First-principles data

| formula | symmetry | system | method | remark | surface energy σ [J m⁻²] |
|---|---|---|---|---|---|
| Ge3N4 | Imma | (130) surface | DFT-r2SCAN | - | 1.8 |
| SrBiMnFeO6 | R3 | (01-15) surface | r2SCAN+U | may be polar | 1.2 |
| Ge₃ReO₈ | No. 31 | (031) surface | DFT-r2SCAN | may be polar | 1.4 |
| α-Na₂MgPb | - | (0001) surface | DFT-r2SCAN | - | 0.2 |
| Ni2Pd3 | I4/mmm | (103) surface | DFT-r2SCAN | - | 1.8 |
| Ti₂ON₂ | No. 12 | (100) surface | DFT-r2SCAN | - | 1.1 |
| Hf₃CdB₄ | No. 166 | (0001) surface | DFT-r2SCAN | - | 1.6 |
| TiVAs₂ | No. 11 | (001) surface | DFT-PBEsol | - | 1.6 |
| Bi2Fe3O7 | P21 | (11-1) surface | r2SCAN+rVV10 | - | 0.9 |
| Ir₂Si₃Te₃ | No. 148 | (0001) surface | r2SCAN+D4 | - | 1.1 |
| sodium hexafluoroantimonate (NaSbF₆) | No. 148 | (11-20) surface | DFT-r2SCAN | - | 0.2 |
| ilmenite-type magnesium metasilicate | - | (10-11) surface | DFT-r2SCAN | - | 1.3 |
| Mn₂SiN₃ | No. 36 | (310) surface | DFT-r2SCAN | - | 1.8 |
| Na₈TiO₆ | No. 82 | (101) surface | DFT-r2SCAN | perhaps lowered by a distortion | 0.6 |
| BNO₄ | No. 9 | (22-1) surface | r2SCAN+rVV10 | perhaps lowered by a distortion | 0.4 |
| GaAlTeSe2 | Cc | (100) surface | r2SCAN+rVV10 | - | 0.5 |